Formula	Space group	Case	Theory	Result	experiment
rhombohedral AlBe₃CuO₅	R3m, no. 160	-	r²SCAN	calculated band gap Eg 2.8 eV	-
rhombohedral Al₉LaY₂	R3̄m, no. 166	-	r²SCAN	enthalpy of formation -0.4 eV atom⁻¹	-
Ti7Si4N13	R-3m	-	r²SCAN	width of the transparency window above the lowest plasmon 0.13 eV; bandwidth of hyperbolic dispersion 0.20 eV; C*ab 10; lightness index L* 49; a* (CIE 1976 L*a*b*) -8; color coordinate b* -6	-
monoclinic Na₂S₄SiZn	Pc, no. 7	-	HSE06	calculated band gap Eg 4.3 eV	-
pyrochlore Gd₂O₇Ti₂	-	-	r2SCAN+U	atomic volume 12 Å3/atom	-
orthorhombic B₆Cr₂Ir	Cmcm, no. 63	-	r²SCAN	TDDFT reflectance at 58.4 nm 41.4 %; TDDFT reflectance at 30.4 nm 1.19 %; TDDFT absorption depth at 58.4 nm 5.6 nm; TDDFT absorption depth at 30.4 nm 28.0 nm	-
Fe3Sb	Pm-3n	double counting: fixed, bands: r2scan, kelvin: 600, wavelength: 5000	r2SCAN+DMFT at 600 K with no U on the anions and a fixed double counting	reflectivity at 5000 nm (DMFT) 83 %; α(5000 nm) from DMFT 27.0 per μm; flat-surface solar absorptivity calculated by DMFT 43 %; visible light transmittance of a 10 nm metal film (DMFT) 29 %	-
cubic ordered GaAs₀.₂₅P₀.₇₅	P4̄3m, no. 215	-	HSE06	calculated band gap Eg 1.9 eV	GaAs0.25P0.75 (alloy, F-43m): band gap 2.12 eV (300 K, indirect, single-crystal epitaxial film, optical measurement)